Simulation summary

Crystal	Symmetry	Case	Method	Result
Co6AlSi	P4/mmm	neutral v_Co center (next to 4 Al and 8 Co), 32-atom host supercell	PBEsol	average outward displacement of the defect's nearest neighbors 0.005 Å; largest host-atom relaxation distance 0.042 Å
InAl3As2Sb2	P3m1	(11-20) facet, thickness t = 6.4 Å	HSE03	theoretical minimum direct energy gap 1.081 eV
InSO3H	P-1	-	vdW-DF-cx	cell volume per atom 12.5 Å³/atom
Zr4C2TeSe	P-6m2	Sn substituting for Zr (site 1 of 2), 1 in 16	HSE06	electronic DOS in a window of about ±0.4 eV centered on the Fermi energy 0.231 states/eV per atom
ZnNiGaO4	Imma	Hg_Zn center, on 1 of 4 sublattice sites	EV93	electronic DOS in a window of about ±0.4 eV centered on the Fermi energy 0.223 states/eV per atom; degree of spin polarisation around EF 93.89 %; net spin magnetisation per cell 3.998 μ_B; maximum local spin moment 1.048 μ_B
TaMo3	Fm-3m	(110) facet, thickness t = 6.7 Å	PBEsol	work function Φ 4.78 eV
BaCo2P2O8	R-3	neutral Co vacancy, 52-atom cell	PBEsol	electronic DOS in a window of about ±0.4 eV centered on the Fermi energy 0.319 states/eV per atom; degree of spin polarisation around EF -97.19 %; net spin magnetisation per cell 23 μ_B; maximum local spin moment 2.720 μ_B
CeZn2Al2	I4/mmm	-	r2SCAN	electronic DOS in a window of about ±0.2 eV centered on the Fermi energy 0.440 states/eV per atom; degree of spin polarisation around EF 34.06 %; maximum local spin moment 0.945 μ_B